| compound | symmetry | case | theory | result |
|---|---|---|---|---|
| AlGa₄Zn₃La₂ | P4̄m2 | - | r2SCAN | E_form -0.58 eV atom⁻¹ |
| MnVCl4 | Imma | - | r2SCAN+U shifted to the HSE06 gap | energy at which direct absorption first reaches 1 per micrometre 4.10 eV; theoretical excess of the optical onset over the energy gap 0.22 eV; energy at which direct absorption first reaches 10 per micrometre 5.53 eV; direct absorption coefficient at 589 nm 0.00 per μm; ideal solar cell efficiency for a 0.5 μm thick absorber with direct absorption only 0.0 % |
| TlRbF₂ | Pmc2₁ | - | r2SCAN | effective hole mass parallel to a 0.66 m₀; effective mass of holes in the b direction 0.72 m₀; hole effective mass along c 0.99 m₀ |
| YbLa₂Si₂ | P4/mbm | - | r2SCAN | E_form -0.78 eV atom⁻¹ |
| BaBSe₃ | P2₁/c | - | r2SCAN+rVV10 | electron occupation of the 5p subshell per barium atom 6.0; barycentre of the filled part of the Ba 5p band referenced to the valence band edge E_v -12.51 eV; electron occupation of the 2p subshell per boron atom 2.3; electron occupation of the 4p subshell per selenium atom 4.6; barycentre of the filled part of the Se 4p band referenced to the valence band edge E_v -2.28 eV |
| Pd4ZnIn3 | P4/mmm | - | r2SCAN | bare plasma frequency ω_pl 7.10 eV; root-mean-square Fermi velocity 9.83 ×10⁵ m/s; figure of merit ρ_0λ 9.83 ×10⁻¹⁶ Ω m²; minimum plasma energy ħω_p 6.43 eV; ω_p,max 7.41 eV; resistivity–mean free path product along the best axis 8.95 ×10⁻¹⁶ Ω m² |
| ZnBiLiF₆ | P3̄1c | - | r2SCAN + spin-orbit coupling | spin-splitting energy ΔE (VB) 0.00 meV; k-linear spin-splitting coefficient of the valence band 0.00 eV Å; spin-orbit-induced spin splitting in the conduction band 0.00 meV; SOC-induced spin-splitting parameter α (conduction band) 0.00 eV Å |
| ZrAgKSeS₂ | P2₁/m | - | r2SCAN | formation energy relative to the convex hull 0.0 meV atom⁻¹; cohesive energy 4.34 eV atom⁻¹; mass per unit volume 4.33 g cm⁻³ |
| Cu₅PdSc₆ | Cmmm | - | r2SCAN | unscreened free-electron (Drude) plasma energy 4.57 eV; minimum principal-axis bare plasma energy ħω_p,min 4.35 eV; lowest plasmon energy 12.82 eV; plasmonic quality factor −ε_1/ε_2 at 633 nm 0.58; α_s (opaque sample) 39 %; visible transmittance T_vis at a film thickness of 10 nm 55 % |
| C₉H₄Cl₆O₄ | P2₁ | - | r2SCAN+rVV10 | effective electron mass in the b direction 12 m₀; m_e* at 12° from [101] 32 m₀; m_e* at 15° from [101̄] 42 m₀ |
| enargite-type Cu₃SbS₄ | - | 121Sb Mössbauer resonance | r2SCAN | Sb Mössbauer isomer shift with respect to InSb -0.62 mm/s; quadrupole coupling eQV_zz at the Sb site -0.47 mm/s; electric field gradient (EFG) V_zz at antimony nuclei 1.07 ×10²¹ V/m²; Sb quadrupolar asymmetry parameter η_Q 0.56 |
| Mg₂TeI₂ | R3̄m | - | r2SCAN+rVV10 | electron occupation of the 5s subshell per tellurium atom 1.9; barycentre of the filled part of the Te 5s band referenced to the valence band edge E_v -10.40 eV; electron occupation of the 5p subshell per tellurium atom 5.4; barycentre of the filled part of the Te 5p band referenced to the valence band edge E_v -1.92 eV; electron occupation of the 5p subshell per iodine atom 5.6; barycentre of the filled part of the I 5p band referenced to the valence band edge E_v -2.42 eV |
| Rb₃AsBr₆ | P2₁/c | - | r2SCAN+rVV10 shifted to the HSE06 gap | long-wavelength refractive index 1.94; ε_inf 3.75; refractive index at a wavelength of 589 nm 2.03; zero-frequency electronic birefringence Δn(0) 0.013; birefringence Δn at 589 nm 0.015; V-number 13 |
| BiCdSe2I | C2/m | - | r2SCAN+rVV10 | mean Bader charge on bismuth atoms 1.13 e; mean Bader charge on cadmium atoms 0.89 e; mean Bader charge on selenium atoms -0.76 e; mean Bader charge on iodine atoms -0.50 e |
| Ru₇U₄Ge₆ | Im3̄m | - | r2SCAN | E_form -0.58 eV atom⁻¹ |
| Pt₂Rh₇ | P3̄1m | - | r2SCAN | hyperbolic bandwidth 0.00 eV; average interband ε₂ between 800 and 2500 nm 66 |
| ScCe₂K₃Se₆ | C2/m | - | r2SCAN+rVV10 | electron occupation of the 3p subshell per potassium atom 6.0; barycentre of the filled part of the K 3p band referenced to the valence band edge E_v -14.48 eV; electron occupation of the 5d subshell per cerium atom 1.7; electron occupation of the 4f subshell per cerium atom 1.2; barycentre of the filled part of the Ce 4f band referenced to the valence band edge E_v -0.25 eV; electron occupation of the 3d subshell per scandium atom 1.5 |
| RbTa3O6(TeO3)2 | Pbcm | - | r2SCAN | effective hole mass parallel to a 2.3 m₀; effective mass of holes in the b direction 14 m₀ |
| ZrMg₃Sc₁₂ | P4/mmm | - | r2SCAN | shear modulus 31.2 GPa; Young's modulus 78.6 GPa; Poisson's coefficient ν 0.26; mass per unit volume 2.99 g cm⁻³; inverse volume compressibility 54.2 GPa; A_U 1.3 |
| Cu5ZnGe | Cmmm | - | r2SCAN | absolute value of the nuclear quadrupole coupling constant of germanium 31.8 MHz; highest nuclear quadrupole resonance frequency of germanium 5.22 MHz |
| TaZr₃Y₃N₈ | R3̄m | - | r2SCAN | DOS(E_F) (with SOC) 0.16 per eV per atom; E_coh (SOC) 6.81 eV atom⁻¹ |
| Au₅Ag₄ | I4/mmm | - | r2SCAN | optical reflectivity R at 450 nm 53 %; optical reflectivity R at 550 nm 81 %; optical reflectivity R at 633 nm 92 %; optical reflectivity R at 650 nm 93 % |
| NiHfAsO6 | P42nm | - | r2SCAN+U | Bader volume averaged over Ni sites 8.0 Å^3; Bader volume averaged over Hf sites 9.8 Å^3; Bader volume averaged over As sites 5.9 Å^3; Bader volume averaged over O sites 11.8 Å^3 |
| CdHg₂F₈ | P1̄ | - | r2SCAN+rVV10 shifted to the HSE06 gap | index of refraction for 589 nm light polarized perpendicular to the bc-plane 2.04; n (λ = 589 nm, E at 16° to b) 3.37; refractive index at 589 nm at 34° to the c axis 5.59 |